First-principles data

Compound & Space group & Case & Functional & Result \\
\hline
AgIn$_{2}$AsS$_{2}$ & Cmc2$_{1}$, orthorhombic & bands: hse06, direction: fastest, kelvin: 300, field: 100, length: 50 & ensemble Monte Carlo (on r2SCAN's valleys corrected by HSE06) & electron peak velocity v$_{peak}$ 2.15 10⁷ cm/s; electric field to reach 90% of the maximum electron drift velocity 13 kV/cm; electric field at peak electron drift velocity 17 kV/cm; (v$_{peak}$ − v$_{d}$(2E_peak))/v$_{peak}$ for electrons 29 %; mean electron velocity over the first 50 nm of travel (E = 100 kV/cm) 4.30 10⁷ cm/s; electron mobility parallel to the electric field (Monte Carlo) 2100 cm2/V·s \\
CdZn$_{3}$Si$_{4}$As$_{8}$ & P$\bar{4}$, tetragonal & - & r2SCANh & electronic part of the relative permittivity (ε$_{el}$) 10.33; frequency of the lowest-lying optic mode at the zone centre 58 cm⁻¹; maximum phonon frequency ω$_{max}$ at Γ (with NAC) 424 cm⁻¹ \\